Computed values

- C2LiS2TaTiZr in R3m, non-spin-polarized: r²SCAN V/N 13.6 Å3/atom
- N9Ta7 in P321, (10-11)-oriented surface: r²SCAN surface energy 2.11 J/m^2
- Mg6N12ScZr5 in P2/c: r²SCAN bulk modulus 193 GPa
- chalcopyrite BeN2Si: r²SCAN bulk modulus 236 GPa